We ran SevenNet-0+D3(BJ) (machine-learned potential) on Sn2S3Se in #156 ((0001) in-plane biaxial strain of -1%) and found that its average volume per atom is 22.5 Å3/atom. When a freestanding sheet of In8Te2Se5S is calculated with HSE06@PBE, the calculated E_gap is 2.24 eV. We ran MACE-MPA-0 (machine-learned potential) on Ag12Sn3Sb in #25 and found that its average volume per atom is 19.6 Å3/atom. When Na2CuMnF7 in #74 is calculated with PBE+U, the a is 7.808 angstrom, the lattice constant b is 10.25 angstrom and the cell parameter along the c axis is 7.300 angstrom.